Task: estimate the DD-PBE0 on HSE06 geometries result for Sr on Hf's site next to Sr on Hf's site in HfO2 in Pca21 (charge -1, spin 1/2, about C1 symmetry, nucleus: Hf with 7 O at 2.01 to 2.29 Å, 2.09 Å from the atom with the most spin) (remark: the electron may be partly the host's own; the isotropic part lacks core polarization).
Answer: isotropic ¹⁷⁷Hf hyperfine coupling a -23.3 MHz and axial ¹⁷⁷Hf hyperfine coupling b (A∥ = a + 2b) -0.87 MHz